{"formula": "Sc4YN5", "sg": "R-3m", "case": "point defect O_{N} (site 1 of 3), 1 of 15 replaced", "xc": "MACE-MPA-0 (machine-learned potential)", "energy of substitution [eV]": -3.5}
{"formula": "Sn3PtS3Se5", "sg": "P3m1", "case": "Sb substituting for Sn (site 2 of 3), 1 in 9", "xc": "HSE", "remark": "doubtful: it includes the strain energy of another functional's geometry", "energy of substitution [eV]": 1.1}
{"formula": "Sn3Ge3Si", "sg": "Cm", "case": "point defect In_{Sn} (site 5 of 6), 1 of 18 replaced", "xc": "PBEsol+D3(BJ)", "remark": "doubtful: it includes the strain energy of another functional's geometry", "energy of substitution [eV]": 0.2}
{"formula": "2H-barium nickelate", "case": "point defect Mo_{Ni}, 1 of 6 replaced", "xc": "vdW-DF", "remark": "doubtful: it includes the strain energy of another functional's geometry", "energy of substitution [eV]": -4.3}
{"formula": "Heusler GaCo2Ti", "case": "point defect Sc_{Ti}, 1 of 8 replaced", "xc": "GGA-PBEsol", "energy of substitution [eV]": 0.3}
{"formula": "Bi5SbTe9", "sg": "P3m1", "case": "point defect Sn_{Bi} (site 4 of 5), 1 of 15 replaced", "xc": "r2SCAN+D3(BJ)", "energy of substitution [eV]": 0.3}
{"formula": "pilsenite (Bi4Te3)", "sg": "R-3m", "case": "Sn substituting for Bi (6-fold site), 1 in 16", "xc": "r²SCAN", "energy of substitution [eV]": -0.1}
{"formula": "VTi3Zr2C6", "sg": "P4/mmm", "case": "point defect Hf_{Zr}, 1 of 8 replaced", "xc": "PET-OMat-S (machine-learned potential)", "energy of substitution [eV]": -0.3}
{"formula": "perovskite ZrLaNO2", "case": "point defect S_{N}, 1 of 8 replaced", "xc": "GGA-PBEsol", "energy of substitution [eV]": 0.6}
{"formula": "Sr2PdZn5", "sg": "P21/m", "case": "Cu substituting for Zn (3-fold site), 1 in 20", "xc": "optPBE-vdW", "remark": "doubtful: it includes the strain energy of another functional's geometry", "energy of substitution [eV]": 0.4}
{"formula": "In9Y2Ca", "sg": "P4/mmm", "case": "point defect Sn_{In} (site 1 of 4), 1 of 18 replaced", "xc": "HSE", "energy of substitution [eV]": 0.1}
{"formula": "Y5ScN6", "sg": "C2/m", "case": "P substituting for N (site 2 of 2), 1 in 24", "xc": "r²SCAN", "energy of substitution [eV]": 2.3}
{"formula": "BiSc4Te2Se", "sg": "P2/m", "case": "point defect Cl_{Se}, 1 of 4 replaced", "xc": "r²SCAN", "energy of substitution [eV]": 1.2}
{"formula": "Cu3Nb2Si", "sg": "P63/mmc", "case": "point defect Cr_{Nb}, 1 of 12 replaced", "xc": "r²SCAN", "energy of substitution [eV]": 0.5}
{"formula": "beta-AuTi3", "sg": "Pm-3n", "case": "point defect As_{Au}, 1 of 8 replaced", "xc": "GGA-PBEsol", "energy of substitution [eV]": -0.8}
{"formula": "PtNi6Ge4", "sg": "P3m1", "case": "point defect Sb_{Ge} (site 1 of 4), 1 of 12 replaced", "xc": "PET-OMat-S (machine-learned potential)", "energy of substitution [eV]": 0.2}
{"formula": "La2Pt4CuSi3", "sg": "C222", "case": "As substituting for Si (5-fold site), 1 in 9", "xc": "r²SCAN", "energy of substitution [eV]": 0.3}
{"formula": "ordered CdSe0.2Te0.8", "sg": "I-4m2", "case": "point defect P_{Te} (site 2 of 2), 1 of 12 replaced", "xc": "WC", "remark": "doubtful: it includes the strain energy of another functional's geometry", "energy of substitution [eV]": 1.2}
{"formula": "delafossite ScCuO2", "sg": "R-3m", "case": "Sr substituting for Sc, 1 in 7", "xc": "r²SCAN", "energy of substitution [eV]": 3.6}
{"formula": "NiAs-type titanium monoselenide", "case": "point defect Pd_{Ti}, 1 of 18 replaced", "xc": "GGA-PBEsol", "energy of substitution [eV]": 2.1}
{"formula": "NbTa5N3", "sg": "R3", "case": "point defect Ti_{Ta} (site 3 of 3), 1 of 20 replaced", "xc": "HSE", "energy of substitution [eV]": -1.1}
{"formula": "Zr2Hf4C5", "sg": "R-3m", "case": "point defect Nb_{Hf} (site 1 of 2), 1 of 12 replaced", "xc": "HSE", "energy of substitution [eV]": 0.2}
{"formula": "iron monoboride (FeB)", "sg": "Cmcm", "case": "point defect Sc_{Fe}, 1 of 12 replaced", "xc": "SevenNet-l3i5 (machine-learned potential)", "energy of substitution [eV]": 0.5}
{"formula": "CdI2-type hafnium ditelluride", "case": "point defect Sn_{Te}, 1 of 18 replaced", "xc": "MS0", "remark": "doubtful: it includes the strain energy of another functional's geometry", "energy of substitution [eV]": 2.3}
{"formula": "alpha-PbO2-type tin dioxide", "case": "point defect Ca_{Sn}, 1 of 8 replaced", "xc": "SevenNet-l3i5 (machine-learned potential)", "energy of substitution [eV]": 1.1}
{"formula": "Al3Ru", "sg": "P42/mnm", "case": "point defect B_{Al} (9-fold site), 1 of 24 replaced", "xc": "r²SCAN", "energy of substitution [eV]": 2.1}
{"formula": "D88 pentatitanium trisilicide", "case": "point defect C_{Si}, 1 of 12 replaced", "xc": "r2SCAN+rVV10", "energy of substitution [eV]": 1.9}
{"formula": "calcium iridate (CaIrO3)", "sg": "P6322", "case": "point defect Pt_{Ir}, 1 of 6 replaced", "xc": "HSE", "remark": "doubtful: it includes the strain energy of another functional's geometry", "energy of substitution [eV]": 0.1}
{"formula": "Bi2Sb2Ga2Te9", "case": "Sn substituting for Sb in a sheet, 1 in 4", "xc": "SCAN+rVV10", "remark": "doubtful: it includes the strain energy of another functional's geometry", "energy of substitution [eV]": 0.0}
{"formula": "ZrAu2", "sg": "I4/mmm", "case": "Cu substituting for Au, 1 in 18", "xc": "GGA-PBEsol", "energy of substitution [eV]": 0.8}
{"formula": "Nb2CSe2", "case": "point defect N_{C} in a sheet, 1 of 9 replaced", "xc": "HSE", "remark": "doubtful: the cells may differ in a second way, such as a distortion that only some of them made, so their differences needn't come from the stated change", "energy of substitution [eV]": -0.8}
{"formula": "MgGa2SnN4", "sg": "I-42m", "case": "Nb substituting for Sn, 1 in 4", "xc": "r²SCAN", "energy of substitution [eV]": -1.5}